PBE predicts that GaAl₃In₄As₄Sb₄ (R3m) has a density of 4.856 g/cm³, a mean distance to the nearest neighbour of 2.585 Å, a lattice constant a of 8.784 Å, a lattice constant c of 21.44 Å, a mean distance from Ga to its 4 nearest neighbours of 2.640 Å and a mean distance from Al to its 4 nearest neighbours of 2.639 Å.